DFT results

crystal	space group	case	functional	remark	result
NbW3S3Se5	Pm	-	GFN1-xTB (tight binding)	-	volume 18 Å³/atom
CuPt-ordered In0.5Ga0.5P (11-20) surface	-	8.0 Å thick film	PBE0@PBE	-	ionization potential 6.0 eV
Al2Si2O7 (001) surface	C2/c	8.8 Å thick film	optB88-vdW	-	electron affinity 2.3 eV
iron monoantimonide (10-10) surface	P6_3/mmc	13.7 Å thick film	DFT (PBEsol)	-	surface energy 1.4 J/m2
fcc iridium	-	substitutional palladium impurity (PdIr), site fraction 1/27	RPBE	doubtful: it includes the strain energy of another functional's geometry	substitution energy 0.5 eV
CuZn (10-10) surface	R-3m	5.3 Å thick film	DFT (PBEsol)	doubtful	density of states within about 0.2 eV of the Fermi level 0.350 states/eV per atom
WGeSi	Cm	-	DFT (PBE)	-	formation energy -0.1 eV/atom
In3As2Sb (11-20) surface	P3m1	8.8 Å thick film	DFT (PBEsol)	-	surface energy 0.5 J/m2